r²SCAN+rVV10 run on H-covered Ge(111), neutral Bi atom on Ge's site, 1.25 nm² cell (remark: this method missed its lab check) finished: layer-8-to-surface segregation energy, negative if favored = -0.05 eV, E_seg(8→2) (negative = favourable) = 0.07 eV, E_seg, L8 → L3 (negative if favorable) = 0.00 eV, 8th-to-4th-layer segregation energy (negative if favourable) = 0.02 eV, segregation energy from the eighth atomic layer to the top atomic layer, with that site's H gone to the gas as ½ H2 (negative if favourable) = -1.59 eV